DFT results

H/Si(110) (initially one H atop each surface Si) with 0.8 × 10¹⁴ cm⁻² of added HF, recoil ejection of H from the surface, single trajectory, H bonded to 1 surface Si atom and 1.14 Å lower than the highest atom, given 4.007 eV of kinetic energy along the outward normal, 1.25 nm² supercell, T = 0 K
functional: r²SCAN molecular dynamics
kinetic energy of the H along the normal (at 1.98 fs): 3.51 eV
kinetic energy of the H along the normal (at 4.24 fs): 2.19 eV
kinetic energy of the H along the normal (at 7.33 fs): 0.84 eV
kinetic energy of the H along the normal (at 12.41 fs): 0.31 eV
kinetic energy of the H along the normal (at 20.51 fs): 0.15 eV
kinetic energy of the H along the normal (at 31.01 fs): 0.08 eV